* hydroxylated (-111) surface of monoclinic HfO2 (2.3 terminal OH/nm², 2.3 bridging OH/nm², 2.3 H2O/nm²), surface Hf atom (bonded to 6 O; 2.1 Å below the surface's top heavy atom; one of 3 alike): PBEsol ΔSCF on r2SCAN+rVV10 geometries (remark: its lab check passed, but had no case like this; less sure for a transition metal in a compound) Hf 4f7/2 binding energy shift relative to the substrate peak 0.27 eV
* dried non-crystalline SiO2 with strained, surface-exposed Si and free OH at an areal density of 1.4 nm⁻², Hf atom (bonded to 4 F, and to 3 O of the surface) of intact adsorbed HfF4, coverage 0.69 × 10¹⁴ cm⁻²: r2SCAN ΔSCF on r2SCAN+rVV10 geometries (remark: not checked against measurements; one small patch, and a learned potential made the glass; the surface is metastable, as it has a lower form; partly dissociated, with a bond stretched by over 18%; at best metastable, as a reacted form is lower; less sure for a transition metal in a compound) ΔEB(Hf 4f7/2) relative to Hf bound to 4 F in HfF4(g) -1.40 eV, Hf 4f7/2 binding-energy shift excluding final-state relaxation, relative to Hf coordinated to 4 F in gaseous HfF4 0.05 eV, screening contribution to the Hf 4f7/2 binding energy shift with respect to Hf bound to 4 F atoms in gaseous HfF4 -1.45 eV